1. Na3AuO (space group Pm-3m): PBEsol incompressibility 35 GPa